thermal atomic layer deposition of TiSi on the silicon-terminated TiSi(210) surface (lattice parameters b < c < a) using Ti(C₆H₆)₂ followed by SiH₃Cl, doses: 10 Pa for 2 s then 100 Pa for 10 s, with 5 s purges; a mean-field microkinetic model on RPBE//rev-vdW-DF2 (worse than guessing on published processes) (remark: this model missed its lab check; the model has no sink for the precursor's carbon, so any that stays limits growth; no growth of TiSi; that may be false, as this functional puts deposition too far uphill); net Si growth per cycle (400 °C): 0.00 atoms/nm²; net Ti growth per cycle (400 °C): 0.00 atoms/nm²